Calculated properties

| compound | system | theory | remark | thermochemical threshold at 0 K [eV] |
|---|---|---|---|---|
| gas-phase dissociative ionization e⁻ + SiF3(dmp) → SiF3 + dmp⁺ (rearranged) + 2 e⁻ | dmp: 3-dimethylaminopropyl | r²SCAN-D4//ωB97X-D3(BJ) | not checked against measurements | 9.20 |
| the gas-phase dissociative ionization e⁻ + TiEtCl3 → TiEtCl2⁺ + Cl + 2 e⁻ | - | PBE0-D3(BJ)//ωB97X-D3(BJ) | not checked against measurements | 11.77 |
| the gas-phase dissociative ionization e⁻ + Zn(CH2tBu)Cl → ZnCl⁺ + CH2tBu + 2 e⁻ | - | B2GP-PLYP-D3(BJ)//ωB97X-D3(BJ) | not checked against measurements | 11.99 |
| gas-phase dissociative ionization e⁻ + ZnMe2(PH3) → ZnMe(PH3) + CH3⁺ + 2 e⁻ | - | ωB97M-V//ωB97X-D3(BJ) | not checked against measurements | 12.93 |
| gas-phase dissociative electron attachment e⁻ + Ta(NtBu)(NMe2)3 → Ta(NtBu)(NMe2)2 + NMe2⁻ | - | r²SCAN-D4//ωB97X-D3(BJ) | not checked against measurements | 3.35 |
| gas-phase DEA reaction CoO₂ + e⁻ → CoO⁻ + O | - | r²SCAN-D4//ωB97X-D3(BJ) | not checked against measurements; a ground state's spin is unsure | 2.29 |
| gas-phase ion-pair formation e⁻ + MoCl5(OMe2) → MoCl5⁻ + Me2O⁺ + e⁻ | - | PBE0-D3(BJ)//ωB97X-D3(BJ) | not checked against measurements | 6.09 |
| AlCl₂(NH₃)⁺ formation from gas-phase AlCl₃(NH₃) (e⁻ + AlCl₃(NH₃) → AlCl₂(NH₃)⁺ + Cl + 2e⁻) | - | CCSD(T)//ωB97X-D3(BJ) | not checked against measurements | 11.47 |
| gas-phase EI fragmentation pathway C₂F₅CN + e⁻ → CF₂CF₂CN + F⁺ + 2e⁻ | parent molecule: pentafluoropropionitrile | r²SCAN-D4//ωB97X-D3(BJ) | - | 22.69 |
| the gas-phase dissociative ionization e⁻ + MoF3(NH2) → MoF2(NH2)⁺ + F + 2 e⁻ | - | B2GP-PLYP-D3(BJ)//ωB97X-D3(BJ) | not checked against measurements | 12.97 |
| RuF₂⁺ formation from gas-phase RuF₃ (e⁻ + RuF₃ → RuF₂⁺ + F + 2e⁻) | - | r²SCAN-D4//ωB97X-D3(BJ) | not checked against measurements | 13.70 |
| gas-phase dissociative ionization e⁻ + AlCl(NEtMe) → Al(NEtMe) + Cl⁺ + 2 e⁻ | - | r²SCAN-D4//ωB97X-D3(BJ) | not checked against measurements | 16.67 |
| gas-phase DEA reaction ZnH(NH₂) + e⁻ → Zn(NH₂)⁻ + H | - | B2GP-PLYP-D3(BJ)//ωB97X-D3(BJ) | not checked against measurements | 2.22 |
| loss of Cl⁻ from LaCl₂(SH) on gas-phase electron attachment to leave neutral LaCl(SH) | - | ωB97M-V//ωB97X-D3(BJ) | not checked against measurements | 1.85 |
| the gas-phase dissociative electron attachment e⁻ + NiCl2(NH3) → NiCl2⁻ + NH3 | - | r²SCAN-D4//ωB97X-D3(BJ) | not checked against measurements | -1.46 |
| the gas-phase ion-pair formation e⁻ + MoSCl3 → MoSCl2⁺ + Cl⁻ + e⁻ | - | ωB97M-V//ωB97X-D3(BJ) | not checked against measurements | 8.52 |